Calculated properties

Q: What does r2SCAN+rVV10 give for the reaction Mo(NMe2)4 → C8H23MoN4* + H* (by C-H scission; Mo(NMe2)4 = tetrakis(dimethylamido)molybdenum) on clean ruthenium (0001) surface (lateral cell area: 1.01 nm²) (remark: crowded by its periodic images)?
A: The C–H separation at the saddle point for the bond that breaks is 1.51 angstrom, the TS imaginary frequency (lower bound) is 953 cm⁻¹ and the zero-point energy correction to the transition-state energy relative to the separated reactants is -0.10 eV.

Q: What does r2SCAN+rVV10 give for the reaction EtI → C2H4I* + H* (by C-H scission; EtI = iodoethane) on bare Cu(111) (0.88 nm² cell)?
A: The C–H separation at the saddle point for the bond that breaks is 1.67 angstrom and the TS imaginary frequency (lower bound) is 1039 cm⁻¹.

Q: What does r2SCAN+rVV10 give for the reaction Ru(dmpd)2 → C14H21Ru* + H* (by C-H scission; Ru(dmpd)2 = bis(2,4-dimethylpentadienyl)ruthenium) on bare W(110) (1.13 nm² cell) (remark: crowded by its periodic images)?
A: The C–H separation at the saddle point for the bond that breaks is 1.44 angstrom, the TS imaginary frequency (lower bound) is 973 cm⁻¹ and the zero-point energy correction to the transition-state energy relative to the separated reactants is -0.52 eV.

Task: estimate the r2SCAN+rVV10 result for the reaction Ru(EtCp)(dmpd) → C14H19Ru* + H* (by C-H scission; Ru(EtCp)(dmpd) = (2,4-dimethylpentadienyl)(ethylcyclopentadienyl)ruthenium) on clean molybdenum (110) surface (lateral cell area: 1.12 nm²).
Answer: C–H separation at the saddle point for the bond that breaks 1.51 angstrom, TS imaginary frequency (lower bound) 890 cm⁻¹ and zero-point energy correction to the transition-state energy relative to the separated reactants -0.37 eV